Calculated properties

ScBe₂B (space group No. 63)
functional: r2SCAN
density: 2.84 g/cm³
energy above competing phases: 141 meV/atom
cohesive energy: 4.78 eV/atom
states at Fermi level: 0.30 per eV per atom

Cs₂TlAs₃P₄ (space group No. 36)
functional: r2SCAN+rVV10
density: 4.36 g/cm³
energy above competing phases: 31 meV/atom
cohesive energy: 3.07 eV/atom

Dy₂Ni₃P₃O (space group No. 129)
functional: r2SCAN
density: 7.93 g/cm³
energy above competing phases: 16 meV/atom
states at Fermi level: 0.45 per eV per atom

aluminum tetraoxycarbide (space group No. 36)
functional: r2SCAN
density: 2.74 g/cm³
energy above competing phases: -2 meV/atom
cohesive energy: 6.21 eV/atom

Ge₃Te₂Se (space group No. 62)
functional: r2SCAN+rVV10
density: 5.69 g/cm³
energy above competing phases: 59 meV/atom
cohesive energy: 3.38 eV/atom

MoSe2 (space group P31m)
functional: r2SCAN+rVV10
density: 6.64 g/cm³
energy above competing phases: 173 meV/atom
cohesive energy: 4.38 eV/atom
observed: MoSe2 (P63/mmc): density 6.9 g/cm³, cohesive energy 4.55 eV per atom (heats of formation)

HgW₂Te₄ (space group No. 166)
functional: r2SCAN+rVV10
density: 9.70 g/cm³
energy above competing phases: 65 meV/atom
cohesive energy: 3.99 eV/atom

Mg₂OsH₆ (space group No. 225)
functional: r2SCAN
density: 5.55 g/cm³
energy above competing phases: -122 meV/atom
cohesive energy: 3.24 eV/atom

Al2GeTe (space group I-42d)
functional: r2SCAN
density: 3.94 g/cm³
energy above competing phases: -5 meV/atom
cohesive energy: 3.60 eV/atom

DyFe₂B₆ (space group No. 71)
functional: r2SCAN
density: 7.05 g/cm³
energy above competing phases: 30 meV/atom
states at Fermi level: 0.23 per eV per atom

Cd2Ge2AsP3 (space group C2)
functional: r2SCAN
density: 4.83 g/cm³
energy above competing phases: 2 meV/atom
cohesive energy: 3.03 eV/atom

La₂ZnGeC₆ (space group No. 187)
functional: r2SCAN
density: 5.48 g/cm³
energy above competing phases: -9 meV/atom
cohesive energy: 6.25 eV/atom
states at Fermi level: 0.18 per eV per atom